Compound; Symmetry; Case; Functional; Remark; Result
Li5Cl4Br; I4/mmm; neutral V_Li (next to 6 Cl), 50-atom simulation cell, with respect to the elemental phases; DFT (LDA); doubtful: it includes the strain energy of another functional's geometry; E_form 4.97 eV
Sn3SSe2 (10-10) surface; P-3m1; film thickness 7.2 Å; DFT (LDA); doubtful: it includes the strain energy of another functional's geometry; specific surface energy 0.43 J/m²
Bi2Sb2SeTe5; P-1; Mg_Bi, 1-in-6 replacement; PBE+D3(BJ); doubtful; substitutional energy -0.93 eV
AlNbAs2Br2; Pm; 2D form, layer count 1; PBE+D3(BJ); -; calculated direct gap Eg,dir 0.757 eV